Crystal  Symmetry  System  Theory  Remark  Substitution energy [eV]
Ti3Pd4Ag intermetallic  Pmma  substitutional Au impurity at the Pd site (site 2 of 2), 1/16 substitution  PET-OMat-S (machine-learned potential)  -  0.33
monoclinic ZrO2  P21/c  Cd substituting for Zr, 1 in 8  mBEEF  doubtful: it includes the strain energy of another functional's geometry  11.45
ordered Mg0.2Hg0.8Te  Cm  substitutional Sb impurity at the Te site (site 5 of 5), 1/15 substitution  DFT (PBEsol)  doubtful  1.09
ordered NbW0.25Mo0.75  P4/mmm  substitutional Cr impurity at the Mo site (site 1 of 2), 1/12 substitution  PET-OMat-S (machine-learned potential)  -  0.47